Simulation summary

| crystal | symmetry | case | functional | number of unpaired electrons outside 4f shells in charge state +1 | number of unpaired electrons outside 4f shells in charge state 0 |
|---|---|---|---|---|---|
| ordered Mg$_{0.5}$Hg$_{0.5}$SiP$_{2}$ | I$\bar{4}$ | point defect $\mathrm{Tb_{Hg}}$ | r²SCAN with HSE06 band edges | 0.00 | 1 |